Calculated properties

Crystal & Space group & Functional & Remark & Net moment [μB per atom] \\
\hline
BaSiOSe2 & P21 & PBE & - & 0.00 \\
SrZn5 & P6/mmm & r2SCAN & - & 0.00 \\
CdMn4O5 & I4/m & r2SCAN+U & - & 0.00 \\
Sn2OS & Pmc21 & optB86b-vdW & - & 0.00 \\
ThB2C2 & P4/mbm & r2SCAN & - & 0.00 \\
cobalt diboride (CoB2) & Pnma & r2SCAN & - & 0.29 \\
KYTiS4 & Pmma & r2SCAN+rVV10 & - & 0.00 \\
KSnBi & P63mc & HSE06 & - & 0.00 \\
SrLu2ZrO6 & R3 & r2SCAN & - & 0.00 \\
PrPd2In7 & I4/mmm & r2SCAN & 4f moments left out & 0.00 \\
Ca2TiSiO6 & Fm-3m & r2SCAN & - & 0.00 \\
Na5BaBi2 & I41/amd & r2SCAN & - & 0.00 \\
Pt3PbBi4 & P63/mmc & r2SCAN & - & 0.00 \\
BeHfO3 & R-3c & PBE0 & - & 0.00 \\
Cu4TiSe4 & P-43m & r2SCAN & - & 0.00 \\
Ag6CdO8 & Fm-3m & r2SCAN & - & 0.00 \\